We ran harmonic transition-state theory on RPBE//rev-vdW-DF2 on the decomposition of Rh(CH$_2$CHCH$_2$)(CO)$_2$* to Rh(CH$_2$CHCH$_2$)(CO)* + CO* on Al(CH$_3$)-covered Al/Rh-terminated RhAl(110) at 4.0 Al(CH$_3$)/nm² (surface cell area 1.01 nm²) (remark: an adsorbed state may be short-lived) and found that its log10(k$_f$/s⁻¹) at 200 °C is 12.3, its log10(k$_f$/s⁻¹) at 300 °C is 12.4 and its log10(k$_f$/s⁻¹) at 400 °C is 12.5.
When the reaction SiH3Cl* → SiH2Cl* + H* on Si-terminated MnP-type RhSi(011) (axes b < a < c) precovered with 12.6 Si per nm² (1.58 nm² cell) is calculated with harmonic transition-state theory on RPBE//rev-vdW-DF2 (remark: the search may have missed a lower arrangement of the layer; the reactant is unbound in this method, so this means little), the log10(k$_f$/s⁻¹) at 200 °C is 7.7, the log10(k$_f$/s⁻¹) at 300 °C is 8.4 and the log10(k$_f$/s⁻¹) at 400 °C is 8.8.
We ran harmonic transition-state theory on optB88-vdW//rev-vdW-DF2 on the reaction AlH(CH$_3$)$_2$* → Al(CH$_3$)$_2$* + H* on Al/Ni-terminated NiAl(110) precovered with 2.4 (Cp) per nm² (surface cell area 1.64 nm²) (remark: the same calculation in rev-vdW-DF2 missed its lab check on clean surfaces' barriers; the layer rearranges into a higher form than its reference, and a lower one may exist; the search may have missed a lower arrangement of the layer) and found that its log10(k$_f$/s⁻¹) at 200 °C is 11.5, its log10(k$_f$/s⁻¹) at 300 °C is 11.8, its log10(k$_f$/s⁻¹) at 400 °C is 12.1 and its log10 of the reverse reaction rate per site in s⁻¹ at unit coverages and 300 °C is 12.7.
When the reaction Hf(CH3O)(MeCp)2(CH3)(NH3)* → Hf(CH3O)(MeCp)2(CH3)(NH2)* + H* on Hf/N-terminated HfN(100) is calculated with harmonic transition-state theory on rev-vdW-DF2 (remark: this method missed its lab check on barriers; the barrier may be too low, as DFT didn't follow the whole path; the barrier may be far too high, as the path may not begin at the reactant's lowest pose), the log10(k$_f$/s⁻¹) at 200 °C is -6.8, the log10(k$_f$/s⁻¹) at 300 °C is -3.3, the log10(k$_f$/s⁻¹) at 400 °C is -0.8 and the log10 of the reverse reaction rate per site in s⁻¹ at unit coverages and 300 °C is -5.4.